DFT results

We ran RPBE on the (32-52) twin boundary in WC-type TaN (remark: not checked against measurements) and found that its GBE (grain boundary energy) is 2.442 J m⁻².

When the Σ21 (111) twist grain boundary in fcc Ag is calculated with GGA-PBEsol (remark: the same calculation in r2SCAN missed its lab check; sensitive to the k-points), the GBE (grain boundary energy) is 0.254 J m⁻².

When the Σ73 (11 5 0)[001] symmetric tilt grain boundary in bcc W is calculated with RPBE (remark: the same calculation in r2SCAN missed its lab check), the GBE (grain boundary energy) is 2.715 J m⁻².

We ran RPBE on the [111] asymmetric tilt GB, 49.1°, (0 1 -1)/(-4 5 -1), in fcc Cu (remark: not checked against measurements) and found that its grain boundary energy (γ_gb) is 0.79 J m⁻².

When the asymmetric 48.2° grain boundary (5 -7 1)/(-1 -1 1) (Σ15) in fluorite PtAl2 is calculated with GGA-PBEsol (remark: not checked against measurements), the grain boundary energy (γ_gb) is 0.74 J m⁻².

When asymmetric Σ3 (77-5)/(-1 -1 11) tilt boundary about [1-10] in face-centred cubic rhodium is calculated with RPBE (remark: the same calculation in r2SCAN missed its lab check), the GBE (grain boundary energy) is 1.112 J m⁻².

We ran GGA-PBEsol on [1-100] symmetric tilt grain boundary with (11-26) boundary plane in hcp Re (remark: the same calculation in r2SCAN missed its lab check) and found that its GBE (grain boundary energy) is 1.718 J m⁻².

We ran HSE on the Σ41 (443)[1-10] symmetric tilt grain boundary in diamond-cubic Si (remark: not checked against measurements) and found that its GBE (grain boundary energy) is 0.470 J m⁻².

We ran RPBE on the bcc niobium Σ17(530)[001] symmetrical tilt grain boundary (remark: the same calculation in r2SCAN missed its lab check; may depend on the cell's size) and found that its GBE (grain boundary energy) is 1.053 J m⁻².

We ran GGA-PBEsol on the Σ11 (7 7 10)/(1 1 14)[1-10] asymmetric tilt grain boundary in bcc Ta (remark: the same calculation in r2SCAN missed its lab check; a lower structure may exist; may depend on the cell's size) and found that its GBE (grain boundary energy) is 1.403 J m⁻².

We ran r²SCAN on the (11-27)[1-100] STGB in hcp Zr (remark: this method missed its lab check; may depend on the cell's size) and found that its grain boundary energy (γ_gb) is 0.7 J m⁻² and its excess volume per unit interface area is 0.05 Å.

We ran r²SCAN on the Σ5 (670)_1/(9-20)_2 ATGB (rotation axis [001]) in FCC Al (remark: this method missed its lab check) and found that its GBE (grain boundary energy) is 0.691 J m⁻² and its interfacial excess volume per unit area is 0.51 Å.

We ran GGA-PBEsol on the (11-26)[1-100] symmetric tilt grain boundary in hcp Os (remark: the same calculation in r2SCAN missed its lab check) and found that its GBE (grain boundary energy) is 2.503 J m⁻².

When the (311) twin interface in beta-tin is calculated with r²SCAN (remark: this method missed its lab check; r2SCAN puts another bulk phase lower; may depend on the cell's size; the boundary is a wide layer), the GBE (grain boundary energy) is 0.290 J m⁻² and the interfacial excess volume per unit area is 0.34 Å.

When [1-210] symmetric tilt grain boundary with (50-51) boundary plane in hcp Ru is calculated with RPBE (remark: the same calculation in r2SCAN missed its lab check), the GBE (grain boundary energy) is 1.533 J m⁻².

When the Σ9 (114)[1-10] symmetric tilt grain boundary in L12 Al3Sc is calculated with GGA-PBEsol (remark: not checked against measurements), the GBE (grain boundary energy) is 0.854 J m⁻².

We ran r²SCAN on the asymmetric 27.8° grain boundary (2 -8 7)/(-10 4 1) (Σ13) in CsCl-type RuAl (remark: not checked against measurements; a lower structure may exist) and found that its grain boundary energy (γ_gb) is 1.78 J m⁻².

We ran GGA-PBEsol on the Σ3 (110) twist grain boundary in rock-salt MgO (remark: not checked against measurements) and found that its GBE (grain boundary energy) is 2.394 J m⁻².

We ran GGA-PBEsol on Σ3 (112)[1-10] STGB in fcc Au (remark: the same calculation in r2SCAN missed its lab check; sensitive to the k-points) and found that its GBE (grain boundary energy) is 0.302 J m⁻².

When the Σ21 (4-21)[11-2] symmetric tilt grain boundary in diamond-cubic Ge is calculated with r²SCAN (remark: not checked against measurements), the GBE (grain boundary energy) is 0.660 J m⁻² and the interfacial excess volume per unit area is 0.24 Å.

We ran r²SCAN on the Σ3 (22-1)/(001)[1-10] asymmetric tilt grain boundary in rock-salt TiC (remark: not checked against measurements) and found that its grain boundary energy (γ_gb) is 2.373 J m⁻² and its excess volume per unit interface area is 0.29 Å.

When the Σ53 (6-41)[11-2] symmetric tilt grain boundary in bcc Mo is calculated with RPBE (remark: the same calculation in r2SCAN missed its lab check), the GBE (grain boundary energy) is 1.966 J m⁻².

When the Σ9 (111)/(-1-15)[1-10] asymmetric tilt grain boundary in CsCl-type IrAl is calculated with GGA-PBEsol (remark: not checked against measurements), the GBE (grain boundary energy) is 1.535 J m⁻².

When the asymmetric (1 0 1)/(1 -1 0) GB with 80° misorientation in MnP-type NiSi is calculated with GGA-PBEsol (remark: not checked against measurements), the grain boundary energy (γ_gb) is 1.14 J m⁻².

When the symmetric tilt grain boundary on the (113) plane about the [1-10] axis in WSi2 (C11b structure) is calculated with GGA-PBEsol (remark: not checked against measurements), the GBE (grain boundary energy) is 2.094 J m⁻².

When the (10-12)[1-210] symmetric tilt grain boundary in AlB2-type TiB2 is calculated with GGA-PBEsol (remark: not checked against measurements), the GBE (grain boundary energy) is 3.403 J m⁻².

We ran r²SCAN on the (-221) twin plane in monoclinic HfO2 (remark: not checked against measurements; may depend on the cell's size) and found that its GBE (grain boundary energy) is 1.256 J m⁻² and its interfacial excess volume per unit area is 0.42 Å.

When the Σ13 (001) twist grain boundary in fcc Ir is calculated with RPBE (remark: the same calculation in r2SCAN missed its lab check), the GBE (grain boundary energy) is 1.276 J m⁻².

We ran r²SCAN on the asymmetric 50.1° grain boundary (2 -3 0)/(-2 8 -7) (Σ39) in CsCl-type NiAl (remark: not checked against measurements) and found that its grain boundary energy (γ_gb) is 1.35 J m⁻².

When the Σ5 (430)/(100)[001] asymmetric tilt grain boundary in CsCl-type RhAl is calculated with RPBE (remark: not checked against measurements), the GBE (grain boundary energy) is 1.444 J m⁻².

When the (10-12)[1-210] symmetric tilt grain boundary in hcp Ti is calculated with GGA-PBEsol (remark: the same calculation in r2SCAN missed its lab check), the GBE (grain boundary energy) is 0.339 J m⁻².

When the asymmetric 90° grain boundary (1 0 0)/(0 1 0) in δ-Ni2Si is calculated with RPBE (remark: not checked against measurements), the grain boundary energy (γ_gb) is 0.83 J m⁻².